transition-state theory on HSE06-D3(BJ)//r2SCAN+rVV10 gives the reaction O-H* + HfCpCl3 → O-Hf(C5H5)Cl2* + HCl (HfCpCl3 = trichloro(cyclopentadienyl)hafnium) on β-Si3N4(0001) with 6.0 OH and 6.0 NH per nm² (1.50 nm² cell, gas at 10 Pa) (remark: r2SCAN+rVV10 missed its lab check on sticking probabilities; includes a surface proton's move; the slab has a lower form) a common logarithm of the net per-site reaction rate in s⁻¹ at 150 °C, competition from other reactions ignored of 0.5, a common logarithm of the net per-site reaction rate in s⁻¹ at 250 °C, competition from other reactions ignored of 0.2, a common logarithm of the net per-site reaction rate in s⁻¹ at 350 °C, competition from other reactions ignored of -0.1 and a common logarithm of the net per-site reaction rate in s⁻¹ at 450 °C, competition from other reactions ignored of -0.3.

transition-state theory on ωB97M-V//r2SCAN+rVV10 gives the reaction MoOCl4* + H2 → MoHOCl3* + HCl on amorphous Ta2O5 with 4.7 OH groups per square nanometer and surface-bound MoCl4 and Cl from MoCl5 dissociation (one surface oxygen atom abstracted by the molybdenum atom in the relaxed product) (supercell area 1.27 nm², p_gas = 10 Pa) (remark: not checked against measurements; one patch of a glass that a learned potential made; the precursor's own reaction is doubtful; the reference surface relaxed to a lower form; the slab has a lower form) a common logarithm of the net per-site reaction rate in s⁻¹ at 150 °C, competition from other reactions ignored of -11.9, a common logarithm of the net per-site reaction rate in s⁻¹ at 250 °C, competition from other reactions ignored of -9.1, a common logarithm of the net per-site reaction rate in s⁻¹ at 350 °C, competition from other reactions ignored of -7.3 and a common logarithm of the net per-site reaction rate in s⁻¹ at 450 °C, competition from other reactions ignored of -5.9.

transition-state theory on r2SCAN+rVV10 gives the reaction [C6H5N]H* + Ru(EtCp)2 → [C6H5N]Ru(EtCp)* + EtCpH (Ru(EtCp)2 = bis(ethylcyclopentadienyl)ruthenium) at a full inhibitor layer of aniline (bound by aniline → C6H6N* + ½ H2; 2.6 per nm²) on bare Mo(110) (1.54 nm² cell, gas at 10 Pa) (remark: not checked against measurements; with estimated vibrations) a common logarithm of the net per-site reaction rate in s⁻¹ at 150 °C, competition from other reactions ignored of -33.1, a common logarithm of the net per-site reaction rate in s⁻¹ at 250 °C, competition from other reactions ignored of -27.1 and a common logarithm of the net per-site reaction rate in s⁻¹ at 350 °C, competition from other reactions ignored of -23.0.

transition-state theory on HSE06-D3(BJ)//r2SCAN+rVV10 gives the reaction [C4H10O3P]H* + HfCl4 → [C4H10O3P]HfCl3* + HCl at a full inhibitor layer of butylphosphonic acid (bound by BuPO3H2 + OH* → PC4H10O3* + H2O; 3.4 per nm²) on OH-terminated amorphous TiO2 (4.1 OH nm⁻²) (supercell area 1.46 nm², p_gas = 10 Pa) (remark: not checked against measurements; an unconfirmed saddle; one patch of a glass that a learned potential made; with estimated vibrations) a common logarithm of the net per-site reaction rate in s⁻¹ at 150 °C, competition from other reactions ignored of 1.9, a common logarithm of the net per-site reaction rate in s⁻¹ at 250 °C, competition from other reactions ignored of 3.8 and a common logarithm of the net per-site reaction rate in s⁻¹ at 350 °C, competition from other reactions ignored of 4.1.

transition-state theory on r2SCAN+rVV10 gives the reaction HfCpCl3 → Hf(C5H5)Cl2* + Cl* (HfCpCl3 = trichloro(cyclopentadienyl)hafnium) at a full inhibitor layer of butanethiol (bound by BuSH → C4H9* + S* + ½ H2; 2.7 per nm²) on clean W(110) (supercell area 1.48 nm², p_gas = 10 Pa) (remark: not checked against measurements; no saddle was found; the inhibitors move aside, over an unknown barrier; the product can fall back, so it assumes a further step that takes 1 s; the products lie above the transition state; with estimated vibrations) a common logarithm of the net per-site reaction rate in s⁻¹ at 150 °C, competition from other reactions ignored of -17.9, a common logarithm of the net per-site reaction rate in s⁻¹ at 250 °C, competition from other reactions ignored of -17.4 and a common logarithm of the net per-site reaction rate in s⁻¹ at 350 °C, competition from other reactions ignored of -16.9.

transition-state theory on ωB97M-V//r2SCAN+rVV10 gives the reaction O-H* + ZnEt2 → O-ZnEt* + C2H6 (ZnEt2 = diethylzinc) at a full inhibitor layer of (dimethylamino)trimethylsilane (bound by SiMe3(NMe2) + H* → SiC3H9* + C2H7N; 2.8 per nm²) on OH-terminated amorphous SiO2 (4.1 OH nm⁻²) (supercell area 1.45 nm², p_gas = 10 Pa) (remark: not checked against measurements; one patch of a glass that a learned potential made; the slab has a lower form; with estimated vibrations) a common logarithm of the net per-site reaction rate in s⁻¹ at 150 °C, competition from other reactions ignored of -6.9, a common logarithm of the net per-site reaction rate in s⁻¹ at 250 °C, competition from other reactions ignored of -5.9 and a common logarithm of the net per-site reaction rate in s⁻¹ at 350 °C, competition from other reactions ignored of -5.2.

transition-state theory on optB88-vdW//r2SCAN+rVV10 gives the reaction Ru(EtCp)(dmpd) → C14H19Ru* + H* (by C-H scission; Ru(EtCp)(dmpd) = (2,4-dimethylpentadienyl)(ethylcyclopentadienyl)ruthenium) at a full inhibitor layer of bis(dimethylamino)dimethylsilane (bound by SiMe2(NMe2)2 → SiC6H17N2* + ½ H2; 1.9 per nm²), less one molecule per cell, on clean Ru(0001) (supercell area 1.57 nm², p_gas = 10 Pa) (remark: not checked against measurements; an unconfirmed saddle; assumes that the H is carried off; with estimated vibrations) a common logarithm of the net per-site reaction rate in s⁻¹ at 150 °C, competition from other reactions ignored of 4.2, a common logarithm of the net per-site reaction rate in s⁻¹ at 250 °C, competition from other reactions ignored of 4.1 and a common logarithm of the net per-site reaction rate in s⁻¹ at 350 °C, competition from other reactions ignored of 4.1.

transition-state theory on optB88-vdW//r2SCAN+rVV10 predicts that the reaction FC6H4NH2 → FC6H4NH2* (which only swaps a proton with the surface) on amorphous HfO2 with 6.7 OH per nm² (1.19 nm² cell, gas at 10 Pa) (remark: r2SCAN+rVV10 missed its lab check on sticking probabilities; a lower path may exist; one patch of a glass that a learned potential made; other bonds change too; the product can fall back, so it assumes a further step that takes 1 s; the saddle may be that of another motion; the step only swaps a proton, and leaves the molecule whole) has a common logarithm of the net per-site reaction rate in s⁻¹ at 150 °C, competition from other reactions ignored of -0.7, a common logarithm of the net per-site reaction rate in s⁻¹ at 250 °C, competition from other reactions ignored of -1.5, a common logarithm of the net per-site reaction rate in s⁻¹ at 350 °C, competition from other reactions ignored of -3.5 and a common logarithm of the net per-site reaction rate in s⁻¹ at 450 °C, competition from other reactions ignored of -4.9.

transition-state theory on HSE06-D3(BJ)//r2SCAN+rVV10 predicts that the reaction Mo(CO)6 → Mo(CO)5* + CO at a full inhibitor layer of ethanethiol (bound by EtSH + OH* → C2H5S* + H2O; 4.5 per nm²), less one molecule per cell, on OH-terminated amorphous Al2O3 (7.2 OH nm⁻²) (supercell area 1.11 nm², p_gas = 10 Pa) (remark: not checked against measurements; one patch of a glass that a learned potential made; the slab has a lower form; with estimated vibrations) has a common logarithm of the net per-site reaction rate in s⁻¹ at 150 °C, competition from other reactions ignored of -7.8, a common logarithm of the net per-site reaction rate in s⁻¹ at 250 °C, competition from other reactions ignored of -6.5 and a common logarithm of the net per-site reaction rate in s⁻¹ at 350 °C, competition from other reactions ignored of -5.5.

transition-state theory on optB88-vdW//r2SCAN+rVV10 predicts that the reaction Ru(tmm)(CO)3 → Ru(tmm)(CO)2* + CO* (Ru(tmm)(CO)3 = tricarbonyl(trimethylenemethane)ruthenium) at a full inhibitor layer of diethyl sulfide (bound by Et2S → C4H9S* + ½ H2; 2.7 per nm²), less one molecule per cell, on clean Cu(111) (supercell area 1.48 nm², p_gas = 10 Pa) (remark: not checked against measurements; the inhibitors move aside, over an unknown barrier; the product can fall back, so it assumes a further step that takes 1 s; with estimated vibrations) has a common logarithm of the net per-site reaction rate in s⁻¹ at 150 °C, competition from other reactions ignored of -5.8, a common logarithm of the net per-site reaction rate in s⁻¹ at 250 °C, competition from other reactions ignored of -7.2 and a common logarithm of the net per-site reaction rate in s⁻¹ at 350 °C, competition from other reactions ignored of -8.2.

transition-state theory on optB88-vdW//r2SCAN+rVV10 predicts that the reaction O-[C3H9Si]* + Hf(NMe2)4 → O-Hf(NMe2)3* + [C3H9Si]NMe2 (Hf(NMe2)4 = tetrakis(dimethylamido)hafnium) at a full inhibitor layer of (dimethylamino)trimethylsilane (bound by SiMe3(NMe2) + H* → SiC3H9* + C2H7N; 3.0 per nm²), less one molecule per cell, on hydroxylated ZrO2(-111) in the monoclinic phase, with 4.5 bridging OH/nm² (supercell area 1.33 nm², p_gas = 10 Pa) (remark: not checked against measurements; from a constrained structure, not a true saddle; the separated products may be too high; with estimated vibrations) has a common logarithm of the net per-site reaction rate in s⁻¹ at 150 °C, competition from other reactions ignored of -18.3, a common logarithm of the net per-site reaction rate in s⁻¹ at 250 °C, competition from other reactions ignored of -16.0 and a common logarithm of the net per-site reaction rate in s⁻¹ at 350 °C, competition from other reactions ignored of -14.4.